Calculated properties

| Compound | Space group | System | Theory | Remark | Quadrupole coupling eQVzz/h of ²⁷Al [MHz] | Net spin on the atom (in its Voronoi cell) [electrons] |
|---|---|---|---|---|---|---|
| alpha-Al2O3 | R-3c | Ge on Al's site next to a vacancy of Al, charge +1, spin 3/2, about C3 symmetry, nucleus: Al with 6 O at 1.82 to 2.00 Å, 1.93 Å from the atom with the most spin, mean of 3 alike | DD-PBE0 on HSE06 geometries | a state with opposed spins is lower; the ground state is unsure | 3.52 | -0.007 |
| wurtzite aluminium nitride | P6₃mc | pair made of a carbon substitutional on nitrogen and the nitrogen vacancy (CN–VN), charge +3, spin 1/2, about Cs symmetry, nucleus: Al with 2 N at 1.80 Å and 1 C at 1.89 Å, 1.89 Å from the atom with the most spin | r2SCAN on HSE06 geometries | - | 30.8 | -0.007 |